First-principles data

| Formula | Space group | Case | Theory | Remark | Result |
|---|---|---|---|---|---|
| Ag | Fm-3m | jump of one solute V atom into a neighboring Ag vacancy, 2.9 Å jump with fractional vector 0, 0.5, 0.5 | RPBE + a wind-force scattering model | the same calculation in r2SCAN missed its lab check; the functionals differ widely; not relaxed in its magnetic state | electron-wind coefficient K = Z*_wind ρ for current along the jump (negative for a push along the electron flow) -529 μΩ-cm |
| LuSi | Cmcm | jump of one host Si atom into a neighboring Si vacancy, 3.75 Å jump with fractional vector 0, 0, -1 | RPBE + a wind-force scattering model | the same calculation in r2SCAN missed its lab check; its sign is often wrong in transition metals | electron-wind coefficient K = Z*_wind ρ for current along the jump (negative for a push along the electron flow) -125 μΩ-cm |
| rhodium silicide | Pnma | jump of one host Si atom into a neighboring Si vacancy, migration path of 2.66 Å, initial-to-final site vector (-0.37, -0.5, 0.11) in crystal coordinates | PBEsol + a wind-force scattering model | the same calculation in r2SCAN missed its lab check; may be far off, as the crystal has few carriers; its sign is often wrong in transition metals | electron-wind coefficient K = Z*_wind ρ for current along the jump (negative for a push along the electron flow) -172 μΩ-cm |
| calcium monosilicide | Cmcm | jump of one host Si atom into a neighboring Si vacancy, migration path of 2.44 Å, initial-to-final site vector (0, -0.14, -0.5) in crystal coordinates | PBEsol + a wind-force scattering model | the same calculation in r2SCAN missed its lab check | electron-wind coefficient K = Z*_wind ρ for current along the jump (negative for a push along the electron flow) -368 μΩ-cm |
| molybdenum | Im-3m | jump of one solute Ag atom into a neighboring Mo vacancy, migration path of 2.73 Å, initial-to-final site vector (0.5, 0.5, 0.5) in crystal coordinates | RPBE + a wind-force scattering model | the same calculation in r2SCAN missed its lab check; its sign is often wrong in transition metals | electron-wind coefficient K = Z*_wind ρ for current along the jump (negative for a push along the electron flow) -51 μΩ-cm |
| tantalum metal | Im-3m | jump of one solute W atom into a neighboring Ta vacancy, migration path of 2.86 Å, initial-to-final site vector (0.5, 0.5, 0.5) in crystal coordinates | RPBE + a wind-force scattering model | the same calculation in r2SCAN missed its lab check; its sign is often wrong in transition metals | electron-wind coefficient K = Z*_wind ρ for current along the jump (negative for a push along the electron flow) 115 μΩ-cm |
| metallic rhodium | Fm-3m | jump of one solute Ge atom into a neighboring Rh vacancy, migration path of 2.69 Å, initial-to-final site vector (0, 0.5, 0.5) in crystal coordinates | r2SCAN + a wind-force scattering model | this method missed its lab check; its sign is often wrong in transition metals | electron-wind coefficient K = Z*_wind ρ for current along the jump (negative for a push along the electron flow) 59 μΩ-cm |
| Al6Re | Cmcm | jump of one host Al atom into a neighboring Al vacancy, 2.51 Å hop between equivalent Al(8f) sites, fractional vector (0, -0.26, -0.2) | r2SCAN + a wind-force scattering model | this method missed its lab check; the calculated sign isn't robust; its sign is often wrong in transition metals | electron-wind coefficient K = Z*_wind ρ for current along the jump (negative for a push along the electron flow) -11 μΩ-cm; electron-wind force coefficient K, Z_wind × ρ, b-axis current (minus sign means driven along the electron flow) -38 μΩ-cm; electromigration wind coefficient K, ρ × Z*_wind, with j ∥ c (negative = force in the direction of electron flow) 13 μΩ-cm |
| niobium metal | Im-3m | jump of one solute Mo atom into a neighboring Nb vacancy, migration path of 2.86 Å, initial-to-final site vector (0.5, 0.5, 0.5) in crystal coordinates | PBEsol + a wind-force scattering model | the same calculation in r2SCAN missed its lab check; its sign is often wrong in transition metals | electron-wind coefficient K = Z*_wind ρ for current along the jump (negative for a push along the electron flow) 115 μΩ-cm |
| Rh2Si | Pnma | jump of one host Si atom into a neighboring Si vacancy, 3.46 Å jump with fractional vector -0.5, 0, -0.29 | LAK + a wind-force scattering model | the same calculation in r2SCAN missed its lab check; its sign is often wrong in transition metals | electron-wind coefficient K = Z*_wind ρ for current along the jump (negative for a push along the electron flow) 151 μΩ-cm |
| Cu3Al | Pmmn | jump of one host Cu atom into a neighboring Cu vacancy, hop by (-0.5, -0.25, 0.17) in crystal coordinates, 2.57 Å long, Cu sites 2b → 4e, axes chosen so that a < b | RPBE + a wind-force scattering model | the same calculation in r2SCAN missed its lab check | electron-wind coefficient K = Z*_wind ρ for current along the jump (negative for a push along the electron flow) -71 μΩ-cm |
| ditantalum silicide | I4/mcm | jump of one host Ta atom into a neighboring Ta vacancy, migration path of 2.94 Å, initial-to-final site vector (-0.17, 0.17, 0.5) in crystal coordinates | r2SCAN + a wind-force scattering model | this method missed its lab check; the calculated sign isn't robust; its sign is often wrong in transition metals | electron-wind coefficient K = Z*_wind ρ for current along the jump (negative for a push along the electron flow) 18 μΩ-cm; electromigration wind coefficient K, ρ × Z*_wind, with j ∥ c (negative = force in the direction of electron flow) -5 μΩ-cm; electron wind force coefficient K, ρZ*_wind, for I ⊥ c axis (negative if the atom is driven along the electron flow) 84 μΩ-cm |
| Ru | P63/mmc | jump of one solute Zn atom into a neighboring Ru vacancy, 2.64 Å jump with fractional vector 0.33, 0.67, 0.5 | RPBE + a wind-force scattering model | the same calculation in r2SCAN missed its lab check; its sign is often wrong in transition metals | electron-wind coefficient K = Z*_wind ρ for current along the jump (negative for a push along the electron flow) 47 μΩ-cm |
| Ru2Al3 | I4/mmm | jump of one host Ru atom into a neighboring Ru vacancy, migration path of 3.08 Å, initial-to-final site vector (0, -1, 0) in crystal coordinates | PBEsol + a wind-force scattering model | the same calculation in r2SCAN missed its lab check; its sign is often wrong in transition metals | electron-wind coefficient K = Z*_wind ρ for current along the jump (negative for a push along the electron flow) -528 μΩ-cm |
| Ni5Al3 | Cmmm | jump of one host Al atom into a neighboring Al vacancy, Al(4j) → equivalent Al site, jump distance 3.31 Å, fractional displacement (0.5, 0.06, 0), cell with a < b | LAK + a wind-force scattering model | the same calculation in r2SCAN missed its lab check; its sign is often wrong in transition metals | electron-wind coefficient K = Z*_wind ρ for current along the jump (negative for a push along the electron flow) 70 μΩ-cm |
| ruthenium monosilicide | Pm-3m | jump of one host Ru atom into a neighboring Ru vacancy, migration path of 2.91 Å, initial-to-final site vector (1, 0, 0) in crystal coordinates | r2SCAN + a wind-force scattering model | this method missed its lab check; its sign is often wrong in transition metals | electron-wind coefficient K = Z*_wind ρ for current along the jump (negative for a push along the electron flow) -412 μΩ-cm |
| aluminum | Fm-3m | jump of one solute Mo atom into a neighboring Al vacancy, migration path of 2.83 Å, initial-to-final site vector (0, 0.5, 0.5) in crystal coordinates | r2SCAN + a wind-force scattering model | this method missed its lab check | electron-wind coefficient K = Z*_wind ρ for current along the jump (negative for a push along the electron flow) -1536 μΩ-cm |
| W | Im-3m | jump of one solute In atom into a neighboring W vacancy, 2.74 Å jump with fractional vector 0.5, 0.5, 0.5 | RPBE + a wind-force scattering model | the same calculation in r2SCAN missed its lab check; the calculated sign isn't robust; its sign is often wrong in transition metals | electron-wind coefficient K = Z*_wind ρ for current along the jump (negative for a push along the electron flow) 20 μΩ-cm |
| Al2Ti | Cmmm | jump of one host Ti atom into a neighboring Ti vacancy, migration vector (0, -0.31, 0) in lattice coordinates, length 3.78 Å, a < b setting | LAK + a wind-force scattering model | the same calculation in r2SCAN missed its lab check; may depend on the cell's size; another atom leaves its site on the way; the calculated sign isn't robust; its sign is often wrong in transition metals | electron-wind coefficient K = Z*_wind ρ for current along the jump (negative for a push along the electron flow) 22 μΩ-cm |
| NiSi2 | Fm-3m | jump of one host Si atom into a neighboring Si vacancy, 2.69 Å jump with fractional vector 0, 0, 0.5 | r2SCAN + a wind-force scattering model | this method missed its lab check; the real crystal may never be dilute in its defects; its sign is often wrong in transition metals | electron-wind coefficient K = Z*_wind ρ for current along the jump (negative for a push along the electron flow) -64 μΩ-cm |
| iridium | Fm-3m | jump of one solute Pd atom into a neighboring Ir vacancy, migration path of 2.72 Å, initial-to-final site vector (0, 0.5, 0.5) in crystal coordinates | LAK + a wind-force scattering model | the same calculation in r2SCAN missed its lab check; the calculated sign isn't robust; its sign is often wrong in transition metals | electron-wind coefficient K = Z*_wind ρ for current along the jump (negative for a push along the electron flow) -7 μΩ-cm |
| Zr2Si | I4/mcm | jump of one host Si atom into a neighboring Si vacancy, 2.65 Å jump with fractional vector 0, 0, -0.5 | LAK + a wind-force scattering model | the same calculation in r2SCAN missed its lab check; the scattering model may not suit this case; its sign is often wrong in transition metals | electron-wind coefficient K = Z*_wind ρ for current along the jump (negative for a push along the electron flow) 352 μΩ-cm |
| OsAl | Pm-3m | jump of one host Os atom into a neighboring Os vacancy, migration path of 3 Å, initial-to-final site vector (1, 0, 0) in crystal coordinates | LAK + a wind-force scattering model | the same calculation in r2SCAN missed its lab check; its sign is often wrong in transition metals | electron-wind coefficient K = Z*_wind ρ for current along the jump (negative for a push along the electron flow) -100 μΩ-cm |
| Zr4Al3 | P6/mmm | jump of one host Zr atom into a neighboring Zr vacancy, migration path 2e → 2d on the Zr sublattice, jump distance 3.4 Å, Δr = (0.33, 0.67, 0.24) in reduced coordinates | PBEsol + a wind-force scattering model | the same calculation in r2SCAN missed its lab check; the calculated sign isn't robust; its sign is often wrong in transition metals | electron-wind coefficient K = Z*_wind ρ for current along the jump (negative for a push along the electron flow) 63 μΩ-cm |